## ScCrS₃ in R3̄, (0001) surface plane, outermost layer Sc, subsurface 3 S
DFT-r2SCAN results
specific surface energy: 0.32 J/m2

## KCdGeAs₂ in P1̄, (010) surface plane, outermost layer Cd, subsurface 2 As
r2SCAN+rVV10 results
specific surface energy: 0.44 J/m2